1. orthorhombic Y4CdAuZn2 in Pmm2, SL with (m, n) = (1, 1): r²SCAN mean distance from Cd to its 8 nearest neighbours 3.167 Å